Formula, Case, Method, Remark, Result
bare Cu(100), "C atom (bonded to H and 2 C, and to Cu of the surface; one of 3 alike) of intact adsorbed pyridine, coverage 0.99 per nm²", RPBE ΔSCF on r2SCAN+rVV10 geometries, not checked against measurements, "core-level C 1s binding-energy shift (relative to C bonded to H and 2 C in gaseous pyridine, 1.39 and 1.39 Å from its heavy neighbours, after adding the adsorbate-free surface's work function) -2.24 eV"
non-crystalline SiO2 carrying 4.1 OH per nm² of surface, "C atom (in C4H10O2Si; bonded to 2 H, O and C; one of 2 alike) of the adsorbed product of the step O-H* + O-Si(OEt)3* → (O)2Si(OEt)2* + EtOH (earlier: Si(OEt)4 binds at O-H and loses OEt as EtOH), areal coverage of 0.69 per square nanometer", PBEsol ΔSCF on r2SCAN+rVV10 geometries, "not checked against measurements; one small patch, and a learned potential made the glass; the surface is metastable, as it has a lower form; the product may have lower forms", "core-level C 1s binding-energy shift (relative to C bonded to 2 H, O and C in gaseous Si(OEt)4) 0.18 eV"
"F/Si(100)-(2×1) (1 ML, one F per dimer atom)", "C atom (in C2H5; bonded to 2 H and C, and to Si of the surface) of reacted GaEt3 (split into C4H10FGa (with F from the slab, with no bond to the surface) and C2H5 (on Si)), areal coverage of 0.85 per square nanometer", HSE06 ΔSCF on r2SCAN+rVV10 geometries, not checked against measurements; other products may be lower, "core-level C 1s binding-energy shift (relative to C bonded to 2 H, C and Ga in gaseous GaEt3) 0.62 eV"
bare TiN(100), "C atom (bonded to H, O and C, and to Ti of the surface) of intact adsorbed butanal, coverage 0.86 per nm²", PBEsol ΔSCF on r2SCAN+rVV10 geometries, not checked against measurements, "core-level C 1s binding-energy shift (relative to C bonded to H, O and C in gaseous butanal, after adding the adsorbate-free surface's work function) -6.10 eV"
clean amorphous InGaZnO4 surface, "C atom (bonded to H, 2 C and Hf; one of 5 alike) of intact adsorbed HfCp(NMe2)3, areal coverage of 0.86 per square nanometer", r2SCAN ΔSCF on r2SCAN+rVV10 geometries, "not checked against measurements; one small patch, and a learned potential made the glass", "BE(C 1s) − BE(C 1s of C bonded to H, 2 C and Hf in gaseous HfCp(NMe2)3) 0.85 eV; initial-state part of the C 1s shift (relative to C bonded to H, 2 C and Hf in gaseous HfCp(NMe2)3) 1.63 eV; final-state (screening) part of the C 1s shift (relative to C bonded to H, 2 C and Hf in gaseous HfCp(NMe2)3) -0.78 eV"
bare α-Al2O3(0001), "C atom (bonded to 3 H and N; one of 8 alike) of intact adsorbed Zr(NMe2)4, coverage 0.73 per nm²", r2SCAN ΔSCF on r2SCAN+rVV10 geometries, not checked against measurements, "carbon 1s binding energy minus that of carbon bonded to 3 hydrogen atoms and one nitrogen atom in gaseous Zr(NMe2)4 -0.18 eV; ΔE_B(C 1s), initial-state part (vs. C bound to 3 H and N in gas-phase Zr(NMe2)4) 0.73 eV; final-state (screening) part of the C 1s shift (relative to C bonded to 3 H and N in gaseous Zr(NMe2)4) -0.91 eV"
clean (0001) surface of ruthenium, "C atom (bonded to 3 C and Ru; one of 2 alike) of intact adsorbed Ru(EtCp)2, areal coverage of 0.99 per square nanometer", r2SCAN ΔSCF on r2SCAN+rVV10 geometries, "not checked against measurements; at best metastable, as a reacted form is lower; the hole is probably overscreened in this small cell; a charge-transfer final state, so the main line may lie higher", "core-level C 1s binding-energy shift (relative to C bonded to 3 C and Ru in gaseous Ru(EtCp)2, after adding the adsorbate-free surface's work function) 0.45 eV; final-state (screening) part of the C 1s shift (relative to C bonded to 3 C and Ru in gaseous Ru(EtCp)2, after adding the adsorbate-free surface's work function) -1.61 eV"
clean (110) surface of molybdenum, "C atom (in C6H5CoO; bonded to O and Co, and to 3 Mo of the surface) of the adsorbed product of the step CoCp(CO)2 → Co(C5H5)(CO)* + CO*, areal coverage of 0.89 per square nanometer", PBEsol ΔSCF on r2SCAN+rVV10 geometries, not checked against measurements; the product may have lower forms, "C 1s binding energy plus the adsorbate-free surface's work function, minus the 1s binding energy of C bonded to O and Co in gas-phase CoCp(CO)2 -3.44 eV"
hydroxylated (-111) face of monoclinic-phase HfO2 bearing 2.3 terminal and 2.3 bridging OH groups per square nanometer, "C atom (bonded to 2 C and N) of intact adsorbed aniline, areal coverage of 0.76 per square nanometer", HSE06 ΔSCF on r2SCAN+rVV10 geometries, not checked against measurements, ΔBE(C 1s) vs. C bonded to N and 2 C in C6H5NH2(g) -0.23 eV
"bare NiSi(010), in the setting Pnma, whose b is the shortest axis", "C atom (bonded to 2 O, and to Si of the surface) of intact adsorbed CO2, coverage 0.89 per nm²", r2SCAN ΔSCF on r2SCAN+rVV10 geometries, "not checked against measurements; the thin slab distorts; the surface is metastable, as it has a lower form", "work-function-corrected C 1s binding energy shift vs. C with 2 bonded O neighbours in CO2 vapour (Φ of the adsorbate-free surface added) -6.33 eV; initial-state C 1s CLS vs C bonded to 2 O in CO2(g), after adding Φ of the adsorbate-free surface -1.45 eV; C 1s binding-energy shift due to final-state effects, relative to carbon bonded to 2 oxygen atoms in gaseous CO2, after adding the work function of the surface without adsorbates -4.88 eV"
clean (110) surface of tungsten, "C atom (in C2H5; bonded to 2 H and C, and to 3 W of the surface) of reacted ZnEt2 (split into C2H5Zn (on W) and C2H5 (on W)), areal coverage of 0.88 per square nanometer", RPBE ΔSCF on r2SCAN+rVV10 geometries, not checked against measurements; other products may be lower, "core-level C 1s binding-energy shift (relative to C bonded to 2 H, C and Zn in gaseous ZnEt2, after adding the adsorbate-free surface's work function) 0.11 eV"
(0001)-oriented β-Si3N4 with surface concentrations of 6.0 × 10¹⁴ NH2/cm² and 6.0 × 10¹⁴ NH/cm², "C atom (in C6H18HfN3; bonded to 2 H, N and C; one of 2 alike) of the adsorbed product of the step N-Hf(NEtMe)3* + NH3 → N-Hf(NH2)(NEtMe)2* + HNEtMe (earlier: Hf(NEtMe)4 binds at N-H and loses NEtMe as HNEtMe), areal coverage of 0.67 per square nanometer", PBEsol ΔSCF on r2SCAN+rVV10 geometries, not checked against measurements; the product may have lower forms, "carbon 1s core-electron binding energy shift (ΔCEBE) from C bonded to 2 H, N and C in gaseous tetrakis(ethylmethylamino)hafnium -1.64 eV"